DFT results

nickel stannate(10-11) slab (R-3), 8.6 Å slab
functional: MACE-MPA-0 (machine-learned potential)
surface energy per unit area: 1.57 J/m2